First-principles data

| Compound | Symmetry | Case | Theory | Result |
|---|---|---|---|---|
| HgZnTe2 | I-42d | at 1.5 GPa | PET-OMAD-S (machine-learned potential) | softest optical mode frequency at q = 0 (negative if unstable) 19.02 1/cm |
| InSnBi | F-43m | - | DFT-PBEsol | heat of formation 0.10 eV per atom |